crystal  case  functional  remark  result
amorphous Ga-Zn oxide (Ga:Zn = 5:1)  Zn atom (neighbours O at 1.89, 1.96, 2.00 and 2.08 Å; nearest metal Ga at 2.83 Å), defect-free, quenched sample 8  r2SCAN ΔSCF  not checked against measurements; a learned potential made the glass  Zn 2p chemical shift in binding energy, referenced to the average of all Zn sites in the defect-free film 0.34 eV
the gas-phase ligand exchange GeH2Cl2 + AlH3 → GeH3Cl + AlH2Cl  -  ωB97X-D3(BJ)  -  entropy change of the reaction at 298 K and 1 bar 9.2 J/(mol K); ZPE correction to ΔH_rxn 5.0 kJ mol⁻¹
monoclinic zirconium(IV) oxide  defect pair of a La atom occupying a Zr lattice site and the O vacancy (La_Zr–V_O), charge -2, spin 1/2, on the O site with 3 Zr at a mean 2.09 Å, about C1 symmetry, nucleus: Zr with 6 O at 2.05 to 2.35 Å, 3.31 Å from the atom with the most spin  HSE06  hardly checked against measurements for such a metal; much of the isotropic part may be the PAW potential's error; the isotropic part is numerically unsure by about 3 MHz; the orbital term is left out, and may be large; the isotropic part lacks core polarization  ⁹¹Zr principal hyperfine coupling constant of smallest magnitude 5.90 MHz; A(⁹¹Zr) principal value (middle in magnitude) 8.59 MHz; A(⁹¹Zr) principal value (largest in magnitude) 16.6 MHz
W atom adsorbed on the Si/W-terminated C11b-WSi2(110) surface  surface reconstruction not considered  RPBE + transition-state theory with r2SCAN vibrations  the same calculation in r2SCAN missed its lab check on pure metals' adatoms; its lowest form is W on Si's site plus Si adatom; this ideal face wouldn't be stable in equilibrium  lg D_defect (D in cm²/s, 300 °C, along [-110]) -21.9